Computed values

Compound, Space group, System, Theory, Remark, Result
hexagonal perovskite BaNiO3, -, "rhodium substitutional on nickel (Rh(Ni)), 1 in 6", r2SCAN+rVV10, -, total spin magnetic moment of the cell 1 Bohr magnetons; largest atomic spin magnetic moment 0.603 Bohr magnetons
MgCd5S2Se4, No. 146, "arsenic substitutional on selenium (As(Se)) (next to 3 Cd and 1 Mg), 1 in 8", LDA, "doubtful: the moment doesn't fit the electron count, so bands are partly filled on this k-mesh", total spin magnetic moment of the cell 0.778 Bohr magnetons; largest atomic spin magnetic moment 0.370 Bohr magnetons
orthorhombic ZnSiN2, No. 33, "iron substitutional on silicon (Fe(Si)), 12.5% Fe", vdW-DF-cx, -, total spin magnetic moment of the cell 4 Bohr magnetons; largest atomic spin magnetic moment 3.032 Bohr magnetons
InAl2P3, No. 146, "neutral phosphorus monovacancy (V(P)) (site 4 of 4), 48-atom cell", vdW-DF2, -, total spin magnetic moment of the cell 0.995 Bohr magnetons; largest atomic spin magnetic moment 0.049 Bohr magnetons
CsPbI3, No. 63, "neutral lead monovacancy (V(Pb)), 30-atom cell", r2SCAN, "doubtful: the moment doesn't fit the electron count, so bands are partly filled on this k-mesh", total spin magnetic moment of the cell 1.03 Bohr magnetons; largest atomic spin magnetic moment 0.263 Bohr magnetons
MgSc2GeO6, No. 146, "neutral antisite magnesium on the scandium sublattice (Mg(Sc)) (site 1 of 2), 40-atom cell", PBEsol, -, total spin magnetic moment of the cell 1 Bohr magnetons; largest atomic spin magnetic moment 0.101 Bohr magnetons
Y2InAlN4, No. 6, "neutral indium monovacancy (V(In)), 32-atom cell", vdW-DF, -, total spin magnetic moment of the cell 3 Bohr magnetons; largest atomic spin magnetic moment 0.589 Bohr magnetons
HgZn3S3Se, No. 156, "gold substitutional on zinc (Au(Zn)) (site 6 of 6), 1 in 18", r2SCAN+D3(BJ), "doubtful: the moment doesn't fit the electron count, so bands are partly filled on this k-mesh", total spin magnetic moment of the cell 0.600 Bohr magnetons; largest atomic spin magnetic moment 0.160 Bohr magnetons
K2NaBi, P63/mmc, "neutral Na vacancy, 32-atom cell", HSE06, -, total spin magnetic moment of the cell 3 Bohr magnetons; largest atomic spin magnetic moment 0.274 Bohr magnetons
ScIn2CrO6, No. 146, "magnesium substitutional on chromium (Mg(Cr)), 1 in 4", r2SCAN+rVV10, -, total spin magnetic moment of the cell 8 Bohr magnetons; largest atomic spin magnetic moment 2.334 Bohr magnetons
GaAl6N3P4, R3m, "neutral Al vacancy (site 5 of 6), 42-atom cell", SCAN+rVV10, doubtful, total spin magnetic moment of the cell 0.359 Bohr magnetons; largest atomic spin magnetic moment 0.043 Bohr magnetons
In4TeSe2S, No. 6, "tin substitutional on indium (Sn(In)) (site 4 of 8), 1 in 16", HSE06+D3(BJ), doubtful, total spin magnetic moment of the cell 0.500 Bohr magnetons; largest atomic spin magnetic moment 0.084 Bohr magnetons
BeSnPAs, No. 24, "bismuth substitutional on tin (Bi(Sn)), 1 in 10", mBJ, -, total spin magnetic moment of the cell 1 Bohr magnetons; largest atomic spin magnetic moment 0.130 Bohr magnetons
CaBi2TiO6, No. 146, "hafnium substitutional on bismuth (Hf(Bi)) (3-fold site), 1 in 6", LDA, -, total spin magnetic moment of the cell 1 Bohr magnetons; largest atomic spin magnetic moment 0.270 Bohr magnetons
LaSc3O6, No. 146, "neutral copper interstitial (Cu(i)), 40-atom cell", PBEsol, -, total spin magnetic moment of the cell 1 Bohr magnetons; largest atomic spin magnetic moment 0.199 Bohr magnetons
zinc blende MgSe, -, "chromium substitutional on magnesium (Cr(Mg)), 12.5% Cr", PBEsol, -, total spin magnetic moment of the cell 4 Bohr magnetons; largest atomic spin magnetic moment 3.528 Bohr magnetons
LiCa2ReO6, No. 12, "neutral oxygen monovacancy (V(O)) (2-fold site), 40-atom cell", PBEsol, "doubtful: the moment doesn't fit the electron count, so bands are partly filled on this k-mesh", total spin magnetic moment of the cell 1.778 Bohr magnetons; largest atomic spin magnetic moment 0.284 Bohr magnetons
wolframite-type NiMoO4, No. 13, "iridium substitutional on molybdenum (Ir(Mo)), 1 in 4", PBEsol, not the ground state, total spin magnetic moment of the cell 6.989 Bohr magnetons; largest atomic spin magnetic moment 1.298 Bohr magnetons
MgZnIn4O8, R3m, "Cd substituting for In (4-fold site), 12.5% Cd", SCAN+rVV10, -, total spin magnetic moment of the cell 1 Bohr magnetons; largest atomic spin magnetic moment 0.133 Bohr magnetons
L12 PtNi3, -, "bismuth substitutional on platinum (Bi(Pt)), 1 in 8", r2SCAN, doubtful, total spin magnetic moment of the cell 21.05 Bohr magnetons
CuInHfO4, Pmc21, "Ti substituting for Hf, 1 in 4", HSEsol, -, total spin magnetic moment of the cell 0.222 Bohr magnetons; largest atomic spin magnetic moment 0.095 Bohr magnetons
chalcopyrite AgInSe2, I-42d, "W substituting for In, 1 in 8", TASK, doubtful, total spin magnetic moment of the cell 1.074 Bohr magnetons; largest atomic spin magnetic moment 0.892 Bohr magnetons
monoclinic La2MnNiO6, -, "neutral native oxygen interstitial (O(i)), 40-atom cell", r2SCAN, -, total spin magnetic moment of the cell 20 Bohr magnetons; largest atomic spin magnetic moment 2.763 Bohr magnetons
Li2TiF6, P-31m, "O substituting for F, 16.7% O", optB88-vdW+U, -, total spin magnetic moment of the cell 1 Bohr magnetons; largest atomic spin magnetic moment 0.707 Bohr magnetons
Cd3SSe2, P3m1, "In substituting for Cd (site 3 of 6), 1 in 18", PBEsol, doubtful, total spin magnetic moment of the cell 0.341 Bohr magnetons; largest atomic spin magnetic moment 0.022 Bohr magnetons
Ge7Si, No. 6, "neutral silicon monovacancy (V(Si)), 32-atom cell", optPBE-vdW, doubtful, total spin magnetic moment of the cell 0.311 Bohr magnetons; largest atomic spin magnetic moment 0.048 Bohr magnetons
CdHg4Zn3S8, No. 156, "neutral mercury monovacancy (V(Hg)) (site 2 of 4), 48-atom cell", r2SCAN+D3(BJ), "doubtful: the moment doesn't fit the electron count, so bands are partly filled on this k-mesh", total spin magnetic moment of the cell 0.657 Bohr magnetons; largest atomic spin magnetic moment 0.105 Bohr magnetons
RbLiBr2, P4/nmm, "Se substituting for Br (6-fold site), 1 in 16", PBEsol, -, total spin magnetic moment of the cell 1 Bohr magnetons; largest atomic spin magnetic moment 0.546 Bohr magnetons
ScAl3N4, No. 38, "carbon substitutional on nitrogen (C(N)) (next to 4 Al), 1 in 32", optB88-vdW, -, total spin magnetic moment of the cell 0.998 Bohr magnetons; largest atomic spin magnetic moment 0.293 Bohr magnetons
AgZn2AlS4, I-42m, "Au substituting for Zn, 1 in 8", WC, -, total spin magnetic moment of the cell 0.968 Bohr magnetons; largest atomic spin magnetic moment 0.198 Bohr magnetons
CsLiHgSe2, No. 67, "copper substitutional on mercury (Cu(Hg)), 1 in 6", r2SCAN+D3(BJ)-ATM, -, total spin magnetic moment of the cell 1 Bohr magnetons; largest atomic spin magnetic moment 0.231 Bohr magnetons
beta-Y2Si2O7, "C2/m, monoclinic", "Mn at the Y position, 1 in 6", r2SCAN+rVV10, -, total spin magnetic moment of the cell 4 Bohr magnetons; largest atomic spin magnetic moment 3.531 Bohr magnetons